DFT results

| formula | symmetry | system | functional | remark | result |
|---|---|---|---|---|---|
| WSiC2 (10-10) | P63mc, no. 186 | film thickness 5.4 Å | DFT (PBE) | - | WF 4.7 eV |
| ordered Hf0.5Zr0.25Ti0.25S0.5Se1.5 | Cm, no. 8 | - | DFT-LDA | doubtful: it includes the strain energy of another functional's geometry | alloy formation enthalpy from the C2/m parent compounds HfZrSSe3 and HfTiSSe3 3.842 meV per atom |